{"formula": "CCN* on the Ni-terminated δ-Ni2Si(100) surface (axes b < a < c)", "xc": "r2SCAN+rVV10//rev-vdW-DF2", "remark": "the same calculation in rev-vdW-DF2 missed its lab check", "reaction energy to form it from the gases CH4, NH3 and H2 [eV]": 5.05}
{"formula": "Rh growth on Rh(111) by thermal ALD with the Rh(C2H4)2(acac)–CH3CH2I–H2 pulsing sequence", "case": "doses: 10 Pa for 2 s then 100 Pa for 10 s then 100 Pa for 10 s, with 5 s purges, acac: acetylacetonate", "xc": "a mean-field microkinetic model on rev-vdW-DF2 (worse than guessing on published processes)", "remark": "this model missed its lab check; the model has no sink for the precursor's carbon, so any that stays limits growth; no growth of Rh; that may be false, as this functional puts deposition too far uphill", "net growth per cycle (GPC) of Rh at 100 °C [atoms/nm²]": 0.027}
{"formula": "rutile TiO2 supercell (16 formula units) with 1 La and 1 Ta substituting for Ti atoms", "case": "most stable configuration found, cell and ions fully relaxed, P1 symmetry, ideal rutile axes (a ≤ b)", "xc": "GGA-PBEsol", "remark": "the same calculation in PBEsol on the r2SCAN+rVV10 structure missed its lab check; the rutile cell is partly reconstructed; the rutile cell can't hold a distortion that may lower it", "ion-clamped dielectric constant in the a direction": 6.56, "ε_∞ (E ∥ b)": 6.65, "electronic (ion-clamped) permittivity along c": 7.80}
{"formula": "Li2AgSn intermetallic", "sg": "F-43m", "case": "r2SCAN-relaxed structure", "xc": "PBEsol + Boltzmann transport with a constant relaxation time", "remark": "the same calculation in r2SCAN missed its lab check on Hall coefficients for a constant mean free path", "ordinary low-field Hall coefficient R_H at 295 K (negative for electrons) [×10⁻¹⁰ m³/C]": 2.16}
{"formula": "gas-phase electron–SO2(OH) collision process yielding the SO(OH)⁺ fragment ion, a neutral O atom and 2 free electrons", "xc": "ωB97M-V//ωB97X-D3(BJ)", "remark": "not checked against measurements", "thermochemical threshold at 0 K [eV]": 12.46}
{"formula": "Al7BN8", "sg": "Cm", "case": "Y substituting for Al, chemically ordered alloy, 4b position with a first shell of 4 N at a mean radius of 1.90 Å, each μ fixed at its elemental-phase value", "xc": "rev-vdW-DF2 with HSE06 band edges", "remark": "not converged with the cell's size; not checked against measurements", "energy of defect formation with the Fermi level at the gap centre [eV]": 1.48, "thermodynamically stable charge state at E_F = E_VBM + E_g/2 [e]": 0.00}
{"formula": "amorphous HfO2 with 6.7 OH per nm²", "case": "N atom (in C6H18HfN3; bonded to 2 C and Hf, and to Hf of the surface) of the adsorbed product of the step O-H* + Hf(NMe2)4 → O-Hf(NMe2)3* + HNMe2, coverage 0.84 per nm²", "xc": "HSE06 ΔSCF on r2SCAN+rVV10 geometries", "remark": "its lab check passed, but had no case like this; one small patch, and a learned potential made the glass; the product may have lower forms", "nitrogen 1s ionisation energy referred to the adsorbate-free surface's vacuum level after calibration against a single measured line [eV]": 402.46}
{"formula": "elemental silicon-I", "case": "complex of a substitutional B impurity and Fe in an interstitial position, charge +1, spin 2, about Cs symmetry, nucleus: B with 4 Si at 2.10 to 2.17 Å and 1 Fe at 2.17 Å, part of the defect, 2.17 Å from the atom with the most spin", "xc": "r2SCAN on HSE06 geometries", "remark": "in a test radical the isotropic part was over 25% off the all-electron value", "isotropic hyperfine parameter a for ¹¹B [MHz]": -1.68, "axial part b of the boron-11 hyperfine tensor (where A∥ = a + 2b) [MHz]": 0.44}
{"formula": "a-InGaZnO (In:Ga:Zn = 1:1:2)", "case": "Zn atom (neighbours O at 1.98, 1.99, 2.03, 2.05 and 2.29 Å; nearest metal Ga at 2.81 Å), quenched sample no. 1, free of defects", "xc": "LAK ΔSCF on r2SCAN geometries", "remark": "not checked against measurements; a learned potential made the glass", "Zn 2p chemical shift in binding energy, referenced to the average of all Zn sites in the defect-free film [eV]": -0.03}
{"formula": "Pd5InSe (palladium indium selenide)", "sg": "P4/mmm", "case": "r2SCAN-relaxed structure", "xc": "LAK + Boltzmann transport with a constant mean free path", "remark": "the same calculation in r2SCAN missed its lab check", "ordinary low-field Hall coefficient R_H for B ∥ a at 295 K (negative for electrons) [×10⁻¹⁰ m³/C]": -8.78, "low-field ordinary Hall coefficient R_H at 295 K for B ∥ c [×10⁻¹⁰ m³/C]": -0.690, "direction-averaged ordinary low-field Hall coefficient R_H at 295 K (negative for electrons) [×10⁻¹⁰ m³/C]": -6.08}
{"formula": "cubic boron monoarsenide", "case": "Co substituting for B, total magnetic moment 2 μB for q = 0 and 3 μB for q = -1", "xc": "DD-r2SCAN", "remark": "from an extrapolated curve; such barriers missed their lab check, and real ones can be far lower", "classical thermal barrier for hole capture from the 1D configuration-coordinate model, starting charge state -1 [eV]": 0.47}
{"formula": "a-InGaZnO4 obtained at a quenching rate of 270 K ps⁻¹", "case": "Zn atom (bonded to 4 O; 2.55 Å from the defect) at an O vacancy holding two H (charge +2; as one H on metal and a hydroxyl; the missing O was bonded to 2 In, 1 Ga and 1 Zn; nearest metals Ga at 1.7 Å, Zn at 2.2 Å, In at 2.3 Å, In at 2.3 Å and In at 3.7 Å)", "xc": "r²SCAN", "remark": "not checked against measurements; a learned potential made the glass; without the cell's charged background, about 0.2 eV higher per unit of positive charge; with the core hole its sign may differ", "ΔE_B(Zn 1s, initial state) with respect to the pristine-film Zn average [eV]": 0.41, "defect-induced initial-state shift in the Zn 1s binding energy of the same atom [eV]": 0.28}